Simulation summary

## tetragonal PtCo4 [I4/m]
DFT (LDA) results
remark: doubtful: it includes the strain energy of another functional's geometry
formation energy: -0.01 eV/atom

## cubic CsNa2P [Fm-3m]
DFT-PBEsol results
lowest optical phonon at the zone centre (negative if imaginary): 81.85 cm⁻¹

## rhombohedral Na2AgTlF6 [R3]
DFT-HSE06 results
remark: doubtful
hole mass (harmonic mean over directions): 5.420 m_e

## Rb2NiPbO4 [P2/m]
DFT-r2SCAN results
net magnetic moment: 0.25 μB/atom

## orthorhombic Ba2Lu2O5 [Ima2], +0.75% isotropic strain within the (100) plane
DFT-PBEsol results
calculated band gap: 2.30 eV

## corundum-type In2O3 [R-3c], -4.5% [1-100] uniaxial strain
DFT-r2SCAN results
mean electron effective mass: 0.19 m_e
experimental value: unstrained In2O3 (cubic, Ia-3): electron mass = 0.3 m_e

## tetragonal La2RhIn4Pb2 [I4/mmm]
DFT-PBEsol results
density of states within about 0.2 eV of the Fermi level: 0.437 states/eV per atom
shear modulus (Hill average): 30.58 GPa
Young's modulus (Hill average): 79.64 GPa
elastic constant C11: 117.7 GPa
elastic constant C12: 41.48 GPa
elastic constant C13: 38.22 GPa

## orthorhombic Mo2IrCo5 [Amm2]
PBEsol+DMFT results
largest lasting moment of a d shell in the paramagnet: 0.379 μB
largest instantaneous moment of a d shell: 1.772 μB
mass enhancement of the quasiparticles: 1.567

## tetragonal ordered Ge0.5Si0.5O2 [I41md], biaxially strained by +3% in the (001) plane, cell otherwise fixed
DFT-PBEsol results
lowest optical phonon at the zone centre (negative if imaginary): 187.5 cm⁻¹
mean electronic relative permittivity: 4.051
long-wavelength refractive index (mean over directions): 2.013
birefringence (extraordinary less ordinary index): 0.059

## tetragonal NbW8 [I4/mmm]
DFT-PBEsol results
volume: 15.9 Å³/atom

## orthorhombic ScNi2Ga [Cmcm]
DFT-HSE06 results
remark: doubtful: it includes the strain energy of another functional's geometry
formation energy: -0.52 eV/atom

## Ir2CoPt [P4mm], spins parallel
DFT-r2SCAN results
net magnetic moment: 0.46 μB/atom

## Cr2NbVO8 [P2/m], on the lattice of Ti2NbVO8
AM05 results
net magnetic moment: 0.50 μB/atom

## rhombohedral BaRa2Al3Si3H3 [R3]
DFT-PBEsol results
bulk modulus: 52 GPa

## TiNi5 [Cmmm], -1.5% biaxial strain in the (001) plane
DFT-r2SCAN results
density of states within about 0.2 eV of the Fermi level: 0.976 states/eV per atom
energy relative to the unstrained cell: 4.053 meV/atom
mean in-plane stress, positive in tension: -4.116 GPa

## rhombohedral MnZrO3 [R3c], +1.5% isotropic strain within the (0001) plane
DFT-PBEsol results
volume: 12.0 Å³/atom

## rhombohedral SnBeS2 [R-3m], at 1.5 GPa
DFT-r2SCAN results
volume: 17.6 Å³/atom

## trigonal ScBiGa2O6 [P-3]
DFT-r2SCAN results
hole mass (harmonic mean over directions): 2.733 m_e

## Cs4RuO4 [C2/m]
MACE-MPA-0 (machine-learned potential) results
remark: without LO-TO splitting
highest zone-center phonon frequency: 593 cm-1

## triclinic Zn2HgSe3 [P1]
DFT-PBEsol results
formation energy: -0.39 eV/atom

## cubic Mo4Au3O12 [Im-3], +2% isotropic strain within the (001) plane
rSCAN results
density of states within about 0.4 eV of the Fermi level: 0.289 states/eV per atom

## hexagonal HfTiAsSb [P63mc]
DFT-HSE06 results
formation energy: -0.73 eV/atom

## cubic SrB6 [Pm-3m]
DFT-r2SCAN results
volume: 10.5 Å³/atom

## rhombohedral Cd5Mg3Se6Te2 [R3m]
DFT-r2SCAN results
volume: 29.4 Å³/atom